{"compound": "Cs2CaCl4", "space_group": "I4/mmm", "method": "r2SCAN", "calculated density [g/cm^3]": 2.97, "decomposition energy ΔEd (compound minus competing phases) [meV/atom]": 0, "atomisation energy per atom [eV atom⁻¹]": 3.76}
{"compound": "Bi2Hg5Si4F36", "space_group": "P-3", "method": "HSE06+D3", "calculated density [g/cm^3]": 5.83, "decomposition energy ΔEd (compound minus competing phases) [meV/atom]": 1}